Calculated properties

compound & space group & case & functional & remark & result \\
\hline
an isolated pair of neutral F and Ti atoms & - & lowest electronic state found, head-on collision, by centre-of-mass energy & scalar-relativistic r2SCAN & not checked against measurements; r2SCAN's free Ti atom has a configuration that isn't the lowest in CCSD(T) & distance of closest approach (at 1 eV) 1.298 Å; distance of closest approach (at 3 eV) 1.256 Å; distance of closest approach (at 10 eV) 1.151 Å; distance of closest approach (at 30 eV) 0.982 Å; distance of closest approach (at 100 eV) 0.755 Å \\
surface reaction CH$_{2}$CH(C)O(ads) + O(ads) → CHCH(C)O(ads) + OH(ads) on Mo(111) & - & - & RPBE//rev-vdW-DF2 & - & activation barrier from the separately adsorbed reactants 1.39 eV \\
Cu & Fm-3m & B step (close-packed, with a triangular microfacet) on the (111) surface, unreconstructed, one layer high, from the vicinal (553) surface with terraces 9.5 Å wide & RPBE on rescaled PBEsol geometries & the same calculation in r2SCAN+rVV10 missed its lab check & step formation energy per period 223 meV; step formation energy per length 85.6 meV/Å \\
fluorinated α-Al$_{2}$O$_{3}$(0001) with 10.2×10¹⁴ F/cm² & - & reaction AlCl2* + F* + SiCl4(g) → AlCl3* + SiFCl3(g) at a top Al atom (originally bonded to 3 F and 3 O), in a rebuilt form of the surface, 1.37 nm² cell & ωB97M-V//r2SCAN+rVV10 & not checked against measurements; a state may be metastable; the starting site has a lower form; the surface has many rebuilt forms, and lower ones may exist & reaction energy of the ligand's uptake 0.04 eV \\
single Pt atom on free-standing monolayer 1H-MoS$_{2}$ with one S of the top layer substituted by O & - & - & rev-vdW-DF2 on r2SCAN+rVV10 geometries & the same calculation in r2SCAN+rVV10 missed its lab check & binding energy (at its deepest site, against the free atom, positive if bound) 3.09 eV; energy relative to the free atom (at the transition state for passing through) 1.85 eV; energy relative to an adatom on the pristine sheet (at its deepest site) -0.01 eV; energy relative to an adatom on the pristine sheet (at the transition state for passing through) 4.93 eV \\
reaction Al(CH3)(Cp)* → Al(CH3)* + (Cp)* on Al/Rh-terminated RhAl(110) & - & - & harmonic transition-state theory on RPBE//rev-vdW-DF2 & - & log10 of the forward rate constant in s⁻¹ (200 °C) 11.4; log10 of the forward rate constant in s⁻¹ (300 °C) 11.7; log10 of the forward rate constant in s⁻¹ (400 °C) 12.0; log10 of the backward rate constant in s⁻¹ (300 °C, per site at unit coverages) 8.6 \\
the reaction MoO2(NH2)Br* + H* → MoO2(NH2)* + HBr* on Mo/N-terminated β-Mo2N(001) & - & - & r2SCAN+rVV10//rev-vdW-DF2 & the same calculation in rev-vdW-DF2 missed its lab check; the program warned about an electronic state; probably too high; no saddle, and the path may rise further; the top lies below the separated reactants or products & energy of the proposed path's top above the separately adsorbed reactants 2.34 eV \\
surface reaction CH$_{4}$(a) → CH$_{3}$(a) + H(a) on the Si termination of HfSi(210) (unit cell axes b < c < a) & - & - & harmonic transition-state theory on RPBE//rev-vdW-DF2 & - & log10 of the forward rate constant in s⁻¹ (200 °C) 1.2; log10 of the forward rate constant in s⁻¹ (300 °C) 3.1; log10 of the forward rate constant in s⁻¹ (400 °C) 4.5; log10 of the backward rate constant in s⁻¹ (300 °C, per site at unit coverages) 11.5; log10 of the reaction probability per collision from the gas (300 °C) -12.0 \\
polar dissociation of an isolated H$_{3}$PO$_{3}$ molecule to PO(OH)$_{2}$⁺ and H⁻ by electron impact & - & parent molecule: phosphonic acid & r2SCAN-D4//ωB97X-D3(BJ) & not checked against measurements & thermochemical threshold energy at 0 K 11.20 eV \\
vacuum-separated HfO$_{2}$ (111) slab containing 5 cation planes and constructed from the non-centrosymmetric orthorhombic structure (space group Pca2_1) & - & polar axis c, with 1 × (OH⁻ added on the positive face and H⁺ added on the negative face) per 45 Å² cell & one-shot HSE06 on r2SCAN+rVV10 orbitals and geometries & not checked against measurements; sensitive to the arrangement of H & change in ionisation energy from the bare film (from the bulk band edge, mean of both faces) -0.63 eV \\
the gas-phase dissociative electron attachment e⁻ + HfCp2(OMe) → HfCp(OMe) + Cp⁻ & - & - & ωB97M-V//ωB97X-D3(BJ) & not checked against measurements; spin-contaminated & thermochemical threshold energy at 0 K 2.54 eV \\
tungsten silicide (WSi$_{2}$) & No. 139 & off-center O on the Si site & RPBE & not checked against measurements & formation energy relative to that of O's most stable site (extreme W-rich limit, where a native defect costs no energy) 0.00 eV; formation energy relative to that of O's most stable site (extreme Si-rich limit, where a native defect costs no energy) 4.09 eV; formation energy relative to that of O's most stable site (chemical potentials midway between their two extremes) 0.44 eV \\